{"compound": "W(110), with half a layer of O in threefold hollows (2×1) versus amorphous SiO2 with 4.1 OH per nm²", "system": "initial uptake of RuO4 with no inhibitor, precursor at 10 Pa", "method": "transition-state theory on rev-vdW-DF2//r2SCAN+rVV10 (no better than guessing on published processes)", "remark": "this method missed its lab check on sticking probabilities; first steps on ideal surfaces, not a film's selectivity; one patch of a glass that a learned potential made; the limits are for a further step that takes 1 s or no time; the slab has a lower form; this approach missed its lab check on selectivity; uptake on O-covered W may be too high", "lower limit of log10 of the uptake rate on O-precovered W divided by that on SiO₂ at 150 °C": 12.2, "lower limit of log10 of the uptake rate on O-precovered W divided by that on SiO₂ at 250 °C": 10.7, "lower limit of log10 of the uptake rate on O-precovered W divided by that on SiO₂ at 350 °C": 9.6, "upper limit of log10 of the uptake rate on O-covered W over that on SiO₂ at 150 °C": 24.7, "upper limit of log10 of the uptake rate on O-covered W over that on SiO₂ at 250 °C": 23.1, "upper limit of log10 of the uptake rate on O-covered W over that on SiO₂ at 350 °C": 21.9}